First-principles data

We ran DFT (r2SCAN) on a (11-20)-oriented film of yttrium diboride (≈12-Å-thick layer) and found that its work function is 3.0 eV.